First-principles data

r²SCAN run on rhombohedral CaIr(BO₃)₂ (R-3, #148), Ir-193 Mossbauer data finished: iridium quadrupole splitting Δ = 6.16 mm/s, electric field gradient (EFG) V_zz at iridium nuclei = 39.8 ×10²¹ V/m², Ir-site field-gradient asymmetry parameter = 0.13
r2SCAN with HSE06 band edges run on monoclinic PbTiO₃ (C2/c, #15), point defect Ni(Ti), site 4e at 0 0.7 0.25 (remark: further charges may be stable) finished: (+4/+2) defect level above the top of the valence band = 0.38 eV, (+4/+2) defect level below the bottom of the conduction band = 3.47 eV